Calculated properties

amorphous In-Ga-Zn oxide (In:Ga:Zn = 4:2:3) was studied in DD-RSH-CAM (Thomas-Fermi range) (remark: a learned potential made the glass; this method's gaps are too wide, to judge by measurements; larger cells give narrower gaps), where its calculated band gap counting localised tail states as part of the bands equals 3.87 eV.
Within DD-RSH-CAM (Thomas-Fermi range), amorphous Ga2O3 (remark: a learned potential made the glass; this method's gaps are too wide, to judge by measurements; larger cells give narrower gaps) is found to have a calculated band gap counting localised tail states as part of the bands of 5.63 eV.
WO3 in the amorphous state was studied in HSE06 on r2SCAN+rVV10 cells (remark: a learned potential made the glass), where its calculated tail-to-tail band gap equals 3.70 eV.
amorphous indium gallium zinc oxide with In:Ga:Zn = 1:1:2 was studied in DD-RSH-CAM (Thomas-Fermi range) (remark: a learned potential made the glass; this method's gaps are too wide, to judge by measurements; larger cells give narrower gaps), where its calculated band gap counting localised tail states as part of the bands equals 4.29 eV.
Within HSE06 on r2SCAN+rVV10 cells, amorphous ZrO2 (remark: a learned potential made the glass) is found to have a calculated tail-to-tail band gap of 5.17 eV.
amorphous GaZnO_x with Ga/Zn = 2/1 (atomic ratio) was studied in DFT-r2SCAN (remark: a learned potential made the glass; this method's gaps are too narrow, to judge by measurements; larger cells give narrower gaps), where its calculated band gap counting localised tail states as part of the bands equals 1.87 eV.
Within DD-PBE0 on r2SCAN+rVV10 cells, hydrogenated amorphous silicon carbonitride (SiCN:H) with 39% H (remark: the glass is a bond-switching model) is found to have a calculated tail-to-tail band gap of 5.89 eV.
amorphous InSnO_x with In/Sn = 9/1 (atomic ratio) was studied in DD-RSH-CAM (Thomas-Fermi range) (remark: a learned potential made the glass; not checked against measurements; this method's gaps are too wide, to judge by measurements on In-Ga-Zn oxides; larger cells give narrower gaps), where its calculated band gap counting localised tail states as part of the bands equals 3.24 eV.
Within DD-PBE0 on r2SCAN+rVV10 cells, GeO2 in the amorphous state (remark: a learned potential made the glass) is found to have a calculated tail-to-tail band gap of 7.73 eV.
Within DFT-HSE06, amorphous In-Ti oxide (In:Ti = 5:1) (remark: a learned potential made the glass; not checked against measurements; this method's gaps are too narrow, to judge by measurements on In-Ga-Zn oxides; larger cells give narrower gaps) is found to have a calculated band gap counting localised tail states as part of the bands of 2.66 eV.
Within DD-PBE0, amorphous InGaZnO4 of low density (5.24 g/cm³) (remark: a learned potential made the glass; larger cells give narrower gaps) is found to have a calculated band gap counting localised tail states as part of the bands of 3.78 eV.
amorphous indium gallium zinc oxide with In:Ga:Zn = 5:1:3 was studied in DD-PBE0 (remark: a learned potential made the glass; larger cells give narrower gaps), where its calculated band gap counting localised tail states as part of the bands equals 2.88 eV.
amorphous InSnO_x with In/Sn = 1/1 (atomic ratio) was studied in HISS (remark: a learned potential made the glass; not checked against measurements; larger cells give narrower gaps), where its calculated band gap counting localised tail states as part of the bands equals 3.02 eV.
As2Se3 in the amorphous state was studied in DD-PBE0 on r2SCAN+rVV10 cells (remark: a learned potential made the glass), where its calculated tail-to-tail band gap equals 2.00 eV.
Within DFT-r2SCAN, amorphous In-Ga oxide (In:Ga = 1:1) (remark: a learned potential made the glass; this method's gaps are too narrow, to judge by measurements; larger cells give narrower gaps) is found to have a calculated band gap counting localised tail states as part of the bands of 1.61 eV.
Within HSE06 on r2SCAN+rVV10 cells, amorphous Na2Si2O5 (remark: a learned potential made the glass) is found to have a calculated tail-to-tail band gap of 5.36 eV.
amorphous In-Sn-Zn oxide (In:Sn:Zn = 3:1:2) was studied in DD-RSH-CAM (Thomas-Fermi range) (remark: a learned potential made the glass; not checked against measurements; this method's gaps are too wide, to judge by measurements on In-Ga-Zn oxides; larger cells give narrower gaps), where its calculated band gap counting localised tail states as part of the bands equals 3.58 eV.